Simulation summary

low-density non-crystalline InGaZnO4 (mass density 5.24 g/cm³), 11 non-hydroxyl O atoms (those within 4 Å of the defect) at interstitial H (charge +1; as a hydroxyl; nearest metals Zn at 2.4 Å, In at 2.6 Å, In at 2.9 Å, In at 3.1 Å and Ga at 3.2 Å) / r²SCAN (remark: not checked against measurements; a learned potential made the glass; without the cell's charged background, about 0.2 eV higher per unit of positive charge) / site-averaged initial-state O 1s CLBE shift relative to the same sites without the defect 0.15 eV